B6N5P in R32, No. 155 was studied in GFN1-xTB (tight binding), where its me* equals 1.45 m_0.